Calculated properties

Task: estimate the r2SCAN+D3(BJ) result for ordered CuSn0.5Si0.5O3 (space group Pmm2, No. 25) (remark: not the ground state).
Answer: hole mass (harmonic mean over directions) 1.794 m_e and largest spin moment on one atom 0.704 μB

Task: estimate the DFT (LDA) result for Sb3InSe2S2Te2 (space group Cm, No. 8).
Answer: hole mass (harmonic mean over directions) 0.247 m_e

Task: estimate the r2SCAN+D3(BJ)-ATM result for BaCu2TiTe3Se (space group P1, No. 1).
Answer: hole mass (harmonic mean over directions) 0.423 m_e

Task: estimate the DFT-r2SCAN result for TlNaCdO2 (space group C2/m, No. 12) (remark: doubtful).
Answer: hole mass (harmonic mean over directions) 3.618 m_e

Task: estimate the DFT-HSE06 result for Ba2WO5 (space group C2/c, No. 15) (remark: doubtful).
Answer: hole mass (harmonic mean over directions) 1.993 m_e

Task: estimate the optB88-vdW result for PbGe2Br6 (space group C2/m) (remark: doubtful).
Answer: hole mass (harmonic mean over directions) 1.051 m_e

Q: What does DFT (LDA) give for In2Te5(I) (space group Cc, No. 9)?
A: The hole mass (harmonic mean over directions) is 1.206 m_e.

Task: estimate the DFT-PBEsol result for ordered CuSn0.5Si0.5S2 (space group I-42m, No. 121).
Answer: hole mass (harmonic mean over directions) 0.477 m_e

Q: What does DFT (LDA) give for AgSO3 (space group P21/m, No. 11)?
A: The hole mass (harmonic mean over directions) is 1.516 m_e.

Q: What does DFT-HSE06 give for HfMn2O6 (space group P-31m) (remark: not the ground state)?
A: The hole mass (harmonic mean over directions) is 1.629 m_e and the largest spin moment on one atom is 2.708 μB.

Q: What does mTASK give for CuTaO3 (space group R-3) (remark: doubtful)?
A: The hole mass (harmonic mean over directions) is 5.607 m_e.

Q: What does HISS+SOC give for Ba2InPO6 (space group Fm-3m, No. 225) (remark: doubtful)?
A: The hole mass (harmonic mean over directions) is 1.492 m_e.

Task: estimate the DFT (LDA) result for Y2AlInBr8 (space group P-1).
Answer: hole mass (harmonic mean over directions) 0.467 m_e, shear modulus (Hill average) 8.73 GPa, Young's modulus (Hill average) 22.42 GPa and Poisson's ratio (Hill average) 0.284

Task: estimate the WC result for SrMgO2 (space group P4/mmm).
Answer: hole mass (harmonic mean over directions) 1.037 m_e

Q: What does DFT (LDA) give for SrSb2SnO6 (space group R3, No. 146) (remark: doubtful)?
A: The hole mass (harmonic mean over directions) is 7.306 m_e.

Q: What does DFT (LDA) give for Ca2ZnAsSb (space group Cmc21, No. 36)?
A: The hole mass (harmonic mean over directions) is 0.249 m_e.

Q: What does DFT-r2SCAN give for ordered Cs0.5K0.5MgSb0.75As0.25 (space group I4mm, No. 107)?
A: The hole mass (harmonic mean over directions) is 0.560 m_e, the highest zone-centre vibration of the computed cell is 288.1 cm⁻¹ and the energy of mixing from CsKMg2Sb2 and CsKMg2As2 in the P4mm structure is 10.86 meV/atom.

Q: What does DFT-HSE06 give for SrH4O2Br2 (space group C2/m, No. 12) (remark: doubtful)?
A: The hole mass (harmonic mean over directions) is 2.397 m_e.

Q: What does PBEsol+D3 give for Na2CdPbS2Se2 (space group Fmm2, No. 42) (remark: doubtful: the gap is so narrow that the bands may be inverted)?
A: The hole mass (harmonic mean over directions) is 1.158 m_e.

Task: estimate the MGGAC result for Ga7P6As (space group R3m, No. 160).
Answer: hole mass (harmonic mean over directions) 0.329 m_e

Task: estimate the HLE16 result for K2ZrCl2I4 (space group C2/m, No. 12) (remark: doubtful).
Answer: hole mass (harmonic mean over directions) 1.544 m_e

Task: estimate the r2SCAN+rVV10+SOC result for ordered Cu2ZnSiSe2.5S1.5 (space group P1, No. 1).
Answer: hole mass (harmonic mean over directions) 0.566 m_e

Q: What does OFR2 give for Ti2N2O (space group Cmc21, No. 36) (remark: doubtful)?
A: The hole mass (harmonic mean over directions) is 1.999 m_e.

Q: What does DFT-r2SCAN give for Fr2Cs3HBr4 (space group Cm, No. 8) (remark: doubtful)?
A: The hole mass (harmonic mean over directions) is 2.836 m_e.

Q: What does r2SCAN+rVV10 give for Sc4SeS3Cl4 (space group Fmm2, No. 42) (remark: doubtful)?
A: The hole mass (harmonic mean over directions) is 0.632 m_e.

Task: estimate the DFT-PBEsol result for In2Ga2AlN5 (space group R3m).
Answer: hole mass (harmonic mean over directions) 0.276 m_e, shear modulus (Hill average) 76.74 GPa, Young's modulus (Hill average) 198.9 GPa, elastic constant C11 281.5 GPa and elastic constant C12 103.3 GPa

Task: estimate the MS-B86bl result for CsKSe (space group P4/nmm, No. 129).
Answer: hole mass (harmonic mean over directions) 2.147 m_e

Task: estimate the DFT-HSE06 result for ordered Ba0.8Ca0.2O (space group I4/m, No. 87).
Answer: hole mass (harmonic mean over directions) 0.916 m_e, shear modulus (Hill average) 40.03 GPa, Young's modulus (Hill average) 102.3 GPa, elastic constant C11 131.4 GPa, elastic constant C12 51.91 GPa and elastic constant C13 49.60 GPa

Task: estimate the DFT-PBEsol result for ScNbO4 (space group C2/c, No. 15) (remark: doubtful).
Answer: hole mass (harmonic mean over directions) 2.258 m_e

Task: estimate the r2SCAN+SOC result for YGa2AlAs4 (space group I-42m, No. 121) (remark: doubtful).
Answer: hole mass (harmonic mean over directions) 0.541 m_e

Task: estimate the MN15-L result for Li4SrAs2 (space group R-3m, No. 166).
Answer: hole mass (harmonic mean over directions) 0.436 m_e

Q: What does DFT (LDA) give for In2SeCl4 (space group I4/mmm, No. 139)?
A: The hole mass (harmonic mean over directions) is 0.281 m_e.